First-principles data

| formula | space group | theory | remark | result |
|---|---|---|---|---|
| MgAu3 | Pm-3m | r2SCAN meta-GGA | - | near-Fermi-level density of states (DOS, window half-width ≈ 0.2 eV) 0.305 states/eV per atom |
| RbWO3 | Pm-3m | DFT (PBE) | doubtful | near-Fermi-level density of states (DOS, window half-width ≈ 0.2 eV) 0.208 states/eV per atom |
| Cu6AlPb | Pmm2 | DFT (PBEsol) | - | near-Fermi-level density of states (DOS, window half-width ≈ 0.2 eV) 0.297 states/eV per atom |
| LaCo2B2 | I4/mmm | DFT-LDA | - | near-Fermi-level density of states (DOS, window half-width ≈ 0.2 eV) 0.452 states/eV per atom |
| Mn3NiN | Pm-3m | SCAN | - | near-Fermi-level density of states (DOS, window half-width ≈ 0.2 eV) 0.577 states/eV per atom; spin polarization near the Fermi level -41.18 %; largest atomic spin magnetic moment 3.418 μB |
| NbMoN2 | P-3m1 | r2SCAN meta-GGA | - | near-Fermi-level density of states (DOS, window half-width ≈ 0.2 eV) 0.374 states/eV per atom |
| B2 AlNi | Pm-3m | DFT-LDA | - | near-Fermi-level density of states (DOS, window half-width ≈ 0.2 eV) 0.406 states/eV per atom; average electron speed at the Fermi level 7.196 10⁵ m/s |
| LaHfCoAu | Amm2 | r2SCAN meta-GGA | - | near-Fermi-level density of states (DOS, window half-width ≈ 0.2 eV) 0.755 states/eV per atom; average electron speed at the Fermi level 3.645 10⁵ m/s |